## hafnon (HfSiO4), pair made of a substitutional La impurity at the Hf site and a substitutional La impurity at the Hf site (La_Hf–La_Hf), charge state 0, total spin 1, approximate point group C1
DFT-HSE06 results
remark: the defect's images may have set the spin's place
total net spin on hafnium atoms: -0.03 electrons
total net spin on lanthanum atoms: 0.03 electrons
total net spin on oxygen atoms: 2.04 electrons
total net spin on silicon atoms: -0.04 electrons

## polar orthorhombic HfO2 (space group Pca21), pair made of a substitutional Mg impurity at the Hf site and a substitutional Sc impurity at the Hf site (Mg_Hf–Sc_Hf), q = 0, S = 1/2, approximately C1 symmetry
DD-PBE0 on HSE06 geometries results
remark: a lower, rearranged state exists; the electron may be partly the host's own
total net spin on hafnium atoms: -0.03 electrons
total net spin on magnesium atoms: 0.00 electrons
total net spin on oxygen atoms: 1.03 electrons
total net spin on scandium atoms: 0.00 electrons

## HfZrO4 (space group Pc), substitutional W impurity at the Hf site (W_Hf), polar orthorhombic phase, Hf/Zr in alternating (001) planes, q = -2, S = 1, approx. C1 symmetry
DD-PBE0 on HSE06 geometries results
remark: this charge is never the stable one
total net spin on hafnium atoms: 0.04 electrons
total net spin on oxygen atoms: 0.41 electrons
total net spin on tungsten atoms: 1.58 electrons
total net spin on zirconium atoms: -0.04 electrons

## bixbyite In2O3 (space group Ia-3), pair made of a substitutional Hf impurity at the In site and a substitutional Zn impurity at the In site (Hf_In–Zn_In), defect charge +1, S = 1/2, In positions (6 × O, d_avg = 2.19 Å) and (6 × O, d_avg = 2.19 Å), ~C1 point symmetry
DD-PBE0 on HSE06 geometries results
remark: a lower, rearranged state exists
total net spin on hafnium atoms: 0.00 electrons
total net spin on indium atoms: -0.02 electrons
total net spin on oxygen atoms: 1.01 electrons
total net spin on zinc atoms: 0.01 electrons